Computed values

| Compound | Space group | Functional | Bulk modulus [GPa] |
|---|---|---|---|
| intermetallic Hf$_{2}$MnCd$_{2}$ | I4/mmm, no. 139 | r2SCAN meta-GGA | 89 |
| lithium silver oxide LiAgO | I4/mmm, no. 139 | r2SCAN meta-GGA | 73 |
| Mg24Zn4CrV3O32 | C2/m | r²SCAN+U | 172 |
| Li2V7Si4S16 | Pm | r²SCAN+rVV10 | 69 |
| titanium sulfide Ti$_{3}$S | P4/nmm, no. 129 | GGA-PBEsol | 118 |
| intermetallic ZrPt$_{2}$Sn$_{3}$ | Pn$\bar{3}$m, no. 224 | r²SCAN+rVV10 | 133 |
| protactinium ruthenium germanide PaRu$_{2}$Ge$_{2}$ | I4/mmm, no. 139 | r2SCAN meta-GGA | 171 |
| C$_{12}$Hf$_{6}$KO$_{6}$RbTi$_{9}$ | P312, no. 149 | GGA-PBEsol | 162 |
| lanthanum tungsten oxide La$_{6}$W$_{7}$O$_{30}$ | R$\bar{3}$, no. 148 | r²SCAN+U | 123 |
| titanium tungsten copper phosphide Ti$_{7}$WCu$_{8}$P$_{12}$ | Pm, no. 6 | r2SCAN meta-GGA | 144 |
| hafnium germanide HfGe$_{2}$ | I4$_{1}$/amd, no. 141 | r2SCAN meta-GGA | 121 |
| Tl2SiF6 | P-3m1 | r2SCAN meta-GGA | 31 |